Computed values

Q: What does r2SCAN give for an In atom (bonded to 5 O at 2.07 to 2.27 Å) in amorphous oxide with a metal composition of In:Ga:Zn = 1:2:1 (quenched structure 5, no defects) (remark: such values missed their lab check, which had only other elements; a learned potential made the glass)?
A: The ¹¹⁵In quadrupolar coupling constant C_Q is 178 MHz and the quadrupole asymmetry parameter η is 0.49.

Q: What does PBEsol on r2SCAN+rVV10 geometries give for an unsupported (001) nanosheet comprising 6 cationic layers of m-ZrO2 (P21/c) (Nb,N co-doped 2×1 cell, 1 Nb on Zr and 1 N on O per 54 Å² cell, bare, dopants in the outermost cation layer) (remark: the same calculation in r2SCAN+rVV10 missed its lab check)?
A: The segregation energy relative to the film centre, negative if favourable is -0.684 eV per Nb.

Task: estimate the RPBE//r2SCAN+rVV10 result for the reaction I(g) → I(surface) on initially unpassivated ruthenium (0001) surface with iodine adsorbed to an areal density of 1.3 atoms/nm² (surface area of 0.76 nm² per cell) (remark: r2SCAN+rVV10 missed its lab check).
Answer: integral reaction energy at this coverage, averaged from zero coverage -2.87 eV

Task: estimate the HSE06 ΔSCF on r2SCAN+rVV10 geometries result for a C atom (in C6H17HfN3; bonded to 2 H and N, and to N of the surface) of reacted Hf(NMe2)4 (split into C6H17HfN3 (on N and Si), H (on N) and C2H6N (on Si)) on pristine (10-10) facet of β-phase Si3N4 (surface coverage 0.76 nm⁻²) (remark: not checked against measurements; other products may be lower).
Answer: C 1s core-level shift (CLS) vs. C bonded to 3 H and N in gas-phase TDMAH, averaged over 8 such atoms 1.49 eV

Task: estimate the r2SCAN ΔSCF on r2SCAN+rVV10 geometries result for a W atom (in F4W; bonded to 4 F, and to Co of the surface) of the adsorbed product of the step WF5* → WF4* + F* (earlier: WF6 dissociates at its bond to F) on bare Co(0001) (coverage 1.19 per nm²) (remark: its lab check passed, but had no case like this; its calibration, in a metal, may not carry over; the product may have lower forms; less sure for a transition metal in a compound).
Answer: W 4f7/2 BE (vs. E_F, one-point calibration to experiment) 33.50 eV

Task: estimate the HSE06 on r2SCAN+rVV10 geometries result for anatase TiO2 with 1 Ga for Ti and 1 Cl for O in 16 formula units (lowest arrangement found, stress-free) (remark: the same calculation in r2SCAN+rVV10 missed its lab check; the rutile cell can't hold a distortion that may lower it; these methods wrongly put other TiO2 phases below rutile).
Answer: energy relative to rutile -54.5 meV per formula unit

Task: estimate the PBEsol ΔSCF on HSE06 geometries result for a Ge atom (bonded to 3 Si at 2.39 to 2.72 Å and 1 Ge at 2.43 Å; 2.1 Å from the defect's centre; 7.7 Å into the Si0.75Ge0.25 from the other interface) at a Si vacancy (charge -2; 8.9 Å into the Si0.75Ge0.25 from the interface) in a stack of SiO2 on Si0.75Ge0.25(001) biaxially strained to the Si lattice constant (remark: atoms' shifts narrowly missed their lab check; one small model of the interface; the alloy is an ordered stand-in).
Answer: Ge 2p CLS vs. the mean BE in the defect-free Si0.75Ge0.25 interior -0.85 eV, germanium 2p chemical shift excluding final-state screening, referred to the average photoemission line inside the Si0.75Ge0.25 without the defect -0.72 eV and screening part of ΔBE(Ge 2p) vs. avg. BE inside defect-free Si0.75Ge0.25 -0.13 eV

Task: estimate the r2SCAN+rVV10 result for polar orthorhombic (Pca21) HfO2 with Nd on 6.25% of the cation sites and compensating vacancies on 1.56% of the O sites (+2% biaxially strained (111) film, disorder represented by a single Hf30Nd2O63 SQS, concerted polarization flip, polar and spacer layers exchanging roles) (remark: not checked against measurements; another path to the same state is lower).
Answer: activation barrier for ferroelectric switching 65.7 meV per formula unit

Q: What does rev-vdW-DF2//r2SCAN+rVV10 give for the ligand transfer F* + BCl3 → Cl* + BFCl2, which hands Cl to a top Al atom (originally bonded to 5 F) on a-AlF3 (surface area of 1.39 nm² per cell) (remark: r2SCAN+rVV10 missed its lab check on barriers; one site of one small amorphous model; the barrier may be largely the molecule's release from another site)?
A: The E(TS) − E(adsorbed state) is 0.57 eV, the apparent activation barrier relative to the separated reactants is -0.01 eV, the reverse activation barrier relative to the adsorbed products is 0.75 eV and the effective activation energy E_a,eff (largest uphill climb from any state to a later one, desorption included) is 0.57 eV.

Task: estimate the HSE06 on r2SCAN geometries result for interstitial Ag at the Lomer edge dislocation in Ge (space group Fd-3m) (Burgers vector 1/2⟨110⟩, line along ⟨110⟩, glide plane (001), core structure: 5/7 ring, one defect per 16.1 Å of line) (remark: not checked against measurements; an electronic state is unsure; the crystal between the cell's cores is strongly sheared).
Answer: ground-state charge of the core-segregated defect, Fermi level 12% of the gap above the valence band edge 1 e and equilibrium charge state q in the bulk for E_F = E_VBM + 12% of E_g 1 e

Q: What does r2SCAN give for an O atom (neighbours Ga at 1.85 Å (which has 4 O), Zn at 1.89 Å (4 O), Zn at 1.98 Å (4 O), Ga at 2.17 Å (5 O); 2.5 Å from the defect) at interstitial H (charge -1; as H on metal; nearest metals Ga at 1.6 Å, Zn at 2.2 Å, Ga at 2.5 Å, Zn at 2.9 Å and Zn at 3.0 Å) in a-Ga-Zn-O (cation ratio Ga:Zn = 1:1) (remark: not checked against measurements; a learned potential made the glass; usually not the lowest form at this charge; without the cell's charged background, about 0.2 eV higher per unit of positive charge; with the core hole its sign may differ)?
A: The initial-state O 1s core-level binding energy shift relative to the O average in the defect-free film is 0.50 eV and the ΔE_B(O 1s, initial state) with respect to the same site in the defect-free cell is -0.63 eV.

Task: estimate the r2SCAN result for cleavage on the (100) plane of AlN (space group F-43m) (cut between atomic planes 1.09 Å apart, with N outermost on one side and Al on the other) (remark: not checked against measurements).
Answer: theoretical cohesive strength for rigid-block separation 91.8 GPa and opening displacement at peak traction 0.66 Å

Q: What does r2SCAN give for an O atom (neighbours Ga at 1.84 Å (which has 4 O), Zn at 1.99 Å (3 O), In at 2.14 Å (5 O); 2.62 Å from the defect) at an O vacancy with one H 2.3 Å away (charge -1; as H on metal; the missing O was bonded to 2 In and 1 Zn; the metals nearest to the vacant site are In at 1.6 Å, In at 1.8 Å, Zn at 2.3 Å, Zn at 2.8 Å and Zn at 3.3 Å) in amorphous oxide with a metal composition of In:Ga:Zn = 2:1:2 (remark: such values missed their lab check; a learned potential made the glass; metals trap two of the electrons, and in HSE06 such forms are almost never as stable as charge +1)?
A: The oxygen-17 quadrupolar coupling C_Q is 4.71 MHz and the quadrupole asymmetry parameter η is 0.78.

Task: estimate the optB88-vdW//rev-vdW-DF2 result for the reaction Ir(EtCp)(cod)* + O* → Ir(EtCp)* + cyclo[CH(O)CH2CH2CHCHCH2CH2CH]* on Ir(111) precovered with 5.0 O per nm² (1.61 nm² cell, cod: 1,5-cyclooctadiene) (remark: the same calculation in rev-vdW-DF2 missed its lab check on clean surfaces' barriers; the clean surface's value is doubtful; DFT didn't follow the whole path; the clean surface's cell may differ in width; it binds differently on the clean surface).
Answer: transition-state destabilisation relative to the clean surface, both energies referenced to the gas (positive = less stable) 1.86 eV

Task: estimate the r2SCAN result for Al substituting for Ti at the Σ5 (210)[001] symmetric tilt boundary in rocksalt TiN (solute at the Ti site with the most free volume, 1 atom per 0.80 nm²) (remark: not checked against measurements).
Answer: energy of the segregated solute minus that of the solute on a substitutional site in bulk TiN 0.01 eV

Task: estimate the DD-PBE0 on HSE06 geometries result for Pt replacing Zr in monoclinic ZrO2 (space group P21/c) (charge -1, spin 1/2, about C1 symmetry, nucleus: Pt with 6 O at 1.98 to 2.29 Å, part of the defect and with the most spin) (remark: this charge is never the stable one).
Answer: Voronoi spin population of the atom 0.653 electrons

Task: estimate the rev-vdW-DF2 result for Al(acac)Cl adsorbed on Al-terminated Ni2Al3(10-11) (acac: acetylacetonate).
Answer: net charge of the adsorbed species by Bader analysis -1.82 e, work function shift on adsorption at 1 adsorbate per 1.21 nm² 0.34 eV and maximum harmonic vibrational wavenumber of the adsorbate 3060 1/cm

Task: estimate the r2SCAN+rVV10 result for a 5-atom aluminum cluster supported on monolayer SnS2 in the 1T phase (minimum-energy configuration found, non-reacted with the surface) (remark: this method missed its lab check; the intact adatom is only metastable; a larger cell may hold a lower, longer shape; rests on an intact structure that is metastable against reacting with the surface).
Answer: energy gain per atom on clustering of isolated adatoms (positive if clustering is favorable) 0.38 eV and energy required to detach a single atom from the cluster onto the bare surface as an isolated adatom -0.57 eV

Task: estimate the PW6B95-D3(BJ)//ωB97X-D3(BJ) result for the reactant adduct in the vapor-phase ligand-exchange step Ga(CH3)3 + SiCl(CH3)3 → Ga(CH3)2Cl + Si(CH3)4 (singlet state) (remark: not checked against measurements).
Answer: enthalpy at 298 K with respect to the infinitely separated reactants -25.3 kJ/mol

Task: estimate the LDA result for an α-In2Se3-type monolayer of Al2SSe2 (S-Al-Se-Al-Se from the bottom) (the polar form is the one with its fourfold metal below, in a form with sixfold metals and the middle anion off-centre, on its own relaxed lattice) (remark: not checked against measurements).
Answer: energy relative to the polar form -34.08 meV per 5-atom cell

Q: What does r2SCAN give for an O atom (bonded to 1 In and 2 Ga; 3.05 Å from the defect) at an O vacancy (charge +2; the missing O was bonded to 1 In and 2 Ga; nearest metals Ga at 2.1 Å, Ga at 2.3 Å, In at 2.4 Å, Ga at 3.1 Å and Ga at 3.2 Å) in amorphous In-Ga oxide (In:Ga = 1:5) (remark: not checked against measurements; a learned potential made the glass; includes a lasting rearrangement of the glass; without the cell's charged background, about 0.2 eV higher per unit of positive charge; with the core hole its sign may differ)?
A: The initial-state O 1s core-level binding energy shift relative to the O average in the defect-free film is -0.05 eV and the ΔE_B(O 1s, initial state) with respect to the same site in the defect-free cell is -0.13 eV.

Q: What does HISS give for Cl replacing Te in sphalerite ZnTe (total spin moment of 1 μB in the 0 charge state and 0 μB in the -1 charge state) (remark: one charge is never the lowest (negative U); such values missed their lab check)?
A: The vertical photoionisation energy for electron release from charge state -1 is 1.84 eV and the vertical emission energy for recombination of a valence band hole with the defect in charge state -1 is 0.78 eV.

Q: What does PBEsol give for the band of the torsion of OH bonded to Si (one mode per cell) at the reacting site after the step O-H* + SiPh(OMe)3 → O-SiPh(OMe)2* + MeOH on hydroxylated α-cristobalite SiO2(101) (single silanols, 4.9 OH/nm²) (in-plane cell area of 1.6 nm²) (remark: not checked against measurements; another conformer than in r2SCAN+rVV10; the product may have lower forms)?
A: The absolute IR intensity A per cell (E-field perpendicular to the surface) is 2.4 km/mol.

Task: estimate the r2SCAN result for a defect pair of Zr replacing La and N replacing O in hexagonal La2O3 (charge 0, on the O site with 4 La at 2.37 to 2.45 Å, atom: N with 1 Zr at 1.97 Å and 3 La at 2.39 Å, part of the defect).
Answer: ground-state Bader charge of N -1.64 e